Task: estimate the r²SCAN result for Li4RhSi2Tc (space group P-4m2, tetragonal).
Answer: total magnetic moment per atom 0.00 μB per atom

Task: estimate the r²SCAN result for CrP2 (space group C2/c, monoclinic).
Answer: total magnetic moment per atom 0.00 μB per atom

Task: estimate the r2SCAN+rVV10 result for Ge2Li2Mg2Te5 (space group P-3m1, trigonal).
Answer: total magnetic moment per atom 0.00 μB per atom

Q: What does r2SCAN+rVV10 give for K2ZnPF (space group P63/mmc)?
A: The total magnetic moment per atom is 0.00 μB per atom.

Task: estimate the r²SCAN result for Br3GeLi (space group Pna2_1, orthorhombic).
Answer: total magnetic moment per atom 0.00 μB per atom

Q: What does r²SCAN give for CsBaIF2 (space group I4mm)?
A: The total magnetic moment per atom is 0.00 μB per atom.

Task: estimate the r²SCAN result for beta-pyrochlore CsO6W2.
Answer: total magnetic moment per atom 0.11 μB per atom

Q: What does r²SCAN give for clinopyroxene O3SiZn?
A: The total magnetic moment per atom is 0.00 μB per atom.

Q: What does r²SCAN give for CeP5 (space group P2_1/m, monoclinic) (remark: the magnetic order is undecided)?
A: The total magnetic moment per atom is 0.17 μB per atom.

Q: What does r2SCAN+rVV10 give for LiGaO2 (space group P-4m2)?
A: The total magnetic moment per atom is 0.00 μB per atom.

Task: estimate the r²SCAN result for La3Li3O12W2 (space group P1, triclinic).
Answer: total magnetic moment per atom 0.00 μB per atom

Task: estimate the r2SCAN+rVV10 result for BO4ScSn (space group Pnma, orthorhombic).
Answer: total magnetic moment per atom 0.00 μB per atom

Task: estimate the r²SCAN result for K7Li8Sb3 (space group P-3m1, trigonal).
Answer: total magnetic moment per atom 0.00 μB per atom

Task: estimate the r²SCAN result for BC2Zr2 (space group I4/mmm, tetragonal).
Answer: total magnetic moment per atom 0.00 μB per atom

Task: estimate the r²SCAN result for BaIn2Pd3 (space group P6/mmm, hexagonal).
Answer: total magnetic moment per atom 0.00 μB per atom

Task: estimate the r²SCAN result for IrSbTe (space group P2_13, cubic).
Answer: total magnetic moment per atom 0.00 μB per atom

Task: estimate the r2SCAN+rVV10 result for AgNbS4Ta (space group P3m1, trigonal).
Answer: total magnetic moment per atom 0.00 μB per atom

Task: estimate the r2SCAN+rVV10 result for CsI2Cl (space group Pnma).
Answer: total magnetic moment per atom 0.00 μB per atom

Q: What does r²SCAN give for AsCuLi2 (space group P6_3/mmc, hexagonal)?
A: The total magnetic moment per atom is 0.00 μB per atom.

Q: What does r2SCAN+rVV10 give for BrIZr (space group P2_1/m, monoclinic)?
A: The total magnetic moment per atom is 0.00 μB per atom.

Task: estimate the r²SCAN result for Al6O11Sr4Te (space group Cm, monoclinic).
Answer: total magnetic moment per atom 0.00 μB per atom

Q: What does HSE06+D3 give for Br2Lu2Si (space group P-3m1, trigonal)?
A: The total magnetic moment per atom is 0.00 μB per atom.

Q: What does r2SCAN+rVV10 give for GeS (space group P2_13, cubic)?
A: The total magnetic moment per atom is 0.00 μB per atom.

Q: What does r²SCAN give for GdScIr2H4 (space group Amm2) (remark: the magnetic order is undecided)?
A: The total magnetic moment per atom is 0.00 μB per atom.